Calculations on tetragonal Cd2OS (I-42d) with r²SCAN yield a hole effective mass in the ab plane of 1.7 m_e and an effective hole mass along the crystallographic c axis of 0.61 m_e.
Calculations on orthorhombic ZrCaRbF7 (Cmcm) with r²SCAN yield a hole effective mass along b of 4.6 m_e and an effective hole mass parallel to a of 12 m_e.
Calculations on orthorhombic Sc2MnTeO8 (Cmmm) with r2SCAN+U yield a hole effective mass along b of 1.9 m_e, an effective hole mass parallel to a of 2.0 m_e and an effective hole mass along the crystallographic c axis of 2.4 m_e.
Calculations on CaYCuSe3 (P21/m) with r²SCAN yield a hole effective mass along b of 0.38 m_e, a mh at 20° to the (100) plane normal of 12 m_e and a hole effective mass at 20° from the c axis of 37 m_e.
Calculations on CeRhSe3 (Pnma) with r²SCAN yield a hole effective mass along b of 0.42 m_e, an effective hole mass parallel to a of 1.1 m_e and an effective hole mass along the crystallographic c axis of 1.3 m_e.
Calculations on tetragonal GaCuSr2O3S (P4/nmm) with r²SCAN yield a hole effective mass in the ab plane of 0.87 m_e.
With r2SCAN+rVV10, we obtain for Ba2AuP (R3m) a hole effective mass in the ab plane of 6.2 m_e and an effective hole mass along the crystallographic c axis of 4.5 m_e.
With r2SCAN+rVV10, we obtain for C5H2F2N2O3 (P21/c) a mh* (⊥ bc plane) of 4.0 m_e, a hole effective mass along b of 4.0 m_e and an effective hole mass along the crystallographic c axis of 7.5 m_e.
Calculations on monoclinic AlCaCl5 (C2/c) with r2SCAN+rVV10 yield an effective hole mass along a direction 11° from the a axis of 6.2 m_e, a hole effective mass along b of 11 m_e and an effective hole mass along a direction tilted 11° from the normal to the a–b plane of 27 m_e.
With r2SCAN+rVV10, we obtain for SrYAgCl6 (P-31c) a hole effective mass in the ab plane of 19 m_e and an effective hole mass along the crystallographic c axis of 24 m_e.
Calculations on monoclinic C6H20N2S6 (P2/c) with r2SCAN+rVV10 yield a mh at 9° to the (100) plane normal of 1.7 m_e, a hole effective mass along b of 3.5 m_e and a hole effective mass at 9° from the c axis of 4.4 m_e.
With r2SCAN+rVV10, we obtain for C4H3N3O4 (P21/c) a hole effective mass along b of 2.6 m_e, a mh at 3° to the (100) plane normal of 3.2 m_e and a hole effective mass at 3° from the c axis of 12 m_e.
With r2SCAN+rVV10, we obtain for C16H16ClNO2 (P-1) a mh at 20° to the (100) plane normal of 4.8 m_e, a hole effective mass mh* at 5° to the [101] axis of 6.8 m_e and a hole mass mh at 5° off the b-axis of 18 m_e.
Calculations on CsYGeBr6 (P312) with r2SCAN+rVV10 yield a hole effective mass in the ab plane of 16 m_e and an effective hole mass along the crystallographic c axis of 43 m_e.
With r2SCAN+U+rVV10, we obtain for monoclinic MnF3·3H2O (P2_1/c) a hole effective mass along b of 23 m_e and an effective hole mass along the crystallographic c axis of 30 m_e.
Calculations on C10H8Cl2CuN2 (C2/c) with r2SCAN+rVV10 yield a hole effective mass mh* at 25° to the [101] axis of 2.4 m_e, a hole effective mass along b of 5.0 m_e and a hole effective mass mh* at 20° to the [10−1] axis of 39 m_e.